1. NaGeNbO5 (space group P21/c): DFT-r2SCAN mean force-constant self-term for Na 43 N/m, mean force-constant self-term for Ge 575 N/m, mean force-constant self-term for Nb 523 N/m, mean force-constant self-term for O 253 N/m